DFT results

1. Mo(110), with half a layer of O in threefold hollows (2×1), Mo atom (bonded to 2 O and 2 Cl, and to O and Mo of the surface) of intact adsorbed MoO2Cl2, coverage 0.89 per nm²: RPBE ΔSCF on r²SCAN+rVV10 geometries (remark: its lab check passed, but had no case like this; partly dissociated, with a bond stretched by over 18%; less sure for a transition metal in a compound) binding energy Eb of the molybdenum 3d5/2 level with respect to the Fermi energy after calibration to one experimental line 229.65 eV, ΔEB(Mo 3d5/2) relative to the substrate line 1.75 eV
2. orthorhombic Ni₂Si: RPBE relative change in optimized cell volume vs. vdW-DF2-B86R (rev-vdW-DF2) 3.5 %
3. reaction TaI* → Ta* + I* on N-terminated ε-TaN(10-11): rev-vdW-DF2 Ta–I distance in the transition state, breaking bond 3.44 Å, absolute value of the transition-state imaginary frequency, frozen slab 41 cm^-1, q_Bader(ads) at the TS 0.39 e, change in forward activation energy on including zero-point energy -0.01 eV
4. bare (111) face of platinum, full inhibitor layer of bis(dimethylamino)dimethylsilane (bound by SiMe2(NMe2)2 → SiC6H17N2* + ½ H2), 1.67 nm² surface unit cell, packing density 1.2 molecules/nm²: optB88-vdW//r²SCAN+rVV10 (remark: r2SCAN+rVV10 missed its lab check on layers' densities and losses; another form might fill its gaps) average reaction energy per molecule -1.41 eV, reaction energy for reinstating the most weakly bound molecule in the layer -1.05 eV
5. gadolinium-doped HfO₂ in the polar Pca2_1 phase, Gd on 6.25% of cation sites with compensating V_O on 1.56% of O sites, film orientation (111), biaxial strain 0%, alloy model: one Hf₃₀Gd₂O₆₃ SQS, domain state: single, tensor axes: 1 = long axis, 3 = P direction from the fluorite reference: DFT-LDA (remark: not checked against measurements) C11 403 GPa, C22 396 GPa, C33 387 GPa, C23 135 GPa, C13 132 GPa, C12 165 GPa
6. a vacancy of S beside a vacancy of S in the same plane in free-standing monolayer WSSe (Janus 2H): dielectric-dependent range-separated hybrid r²SCAN preferred charge state when the Fermi level lies at the middle of the band gap 0.00 e, highest stable charge state 1 e, q_min (stable charge states) -1 e
7. H₂_ads → 2 H_ads on Ru(0001) (preadsorbed Cp, 1.3 nm⁻²), surface cell area 1.59 nm²: harmonic transition-state theory on RPBE//rev-vdW-DF2 log10(k_rev/s⁻¹) at 300 °C, per site at unit coverages 7.3, base-10 logarithm of the reaction probability per incident gas molecule at 300 °C, if not blocked by the layer -0.2
8. MoO₂Cl₂ bound to hydroxylated monoclinic HfO₂(1̄11), areal OH densities: terminal 2.3/nm², bridging 2.3/nm², molecular adsorption, coverage 0.76 nm⁻²: r²SCAN+rVV10 shortest interfacial Cl-Hf bond, adsorbate Cl to substrate Hf 2.63 Å, shortest interfacial Mo-O bond, adsorbate Mo to substrate O 2.06 Å, shortest interfacial O-Hf bond, adsorbate O to substrate Hf 2.17 Å, largest-magnitude change in Mo-Cl bond length on adsorption (signed) 0.280 Å, largest-magnitude change in Mo-O bond length on adsorption (signed) 0.073 Å
9. amorphous InGaZnO4, metal with a share of the trapped electrons at an O vacancy holding one H (charge -1; with two electrons trapped on metals): r2SCAN meta-GGA (remark: such values missed their lab check; a learned potential made the glass; some sites may ionize in a larger cell; some sites aren't minima in HSE06; some sites include a lasting rearrangement of the glass; most sites are probably less stable than at charge +1) ⁷¹Ga nuclear quadrupole coupling constant C_Q (mean absolute value, 25 sites with Ga in that position) 20.7 MHz, ⁷¹Ga QCC magnitude (C_Q), min. of 25 sites where the metal is Ga 10.5 MHz, max abs(C_Q) of ⁷¹Ga for 25 sites with Ga as that atom 40.4 MHz, SD (1σ) of absolute ⁷¹Ga C_Q values (25 Ga sites) 7.2 MHz
10. gas-phase dissociative ionization e⁻ + Al(MeCp)Me → AlMe + MeCp⁺ + 2 e⁻: PBE0-D3(BJ)//ωB97X-D3(BJ) (remark: not checked against measurements; a ground state's spin is unsure) thermochemical onset at 0 K 9.97 eV
11. 5-fold site on the ScF₃(100) surface, reaction ScCl3* → Sc vacancy + ScCl3(g) at a top Sc atom (originally bonded to 5 F), 1.62 nm² surface cell: RPBE//r²SCAN+rVV10 (remark: not checked against measurements; a state may be metastable; the vacancy's form may be peculiar to r2SCAN+rVV10) energy required for desorption of the etch product 3.22 eV
12. gas-phase reaction BBr3(CO) → BBr3 + CO: CCSD(T)//PBE0-D3(BJ) reaction enthalpy for bond cleavage at 298 K -1.7 kJ mol⁻¹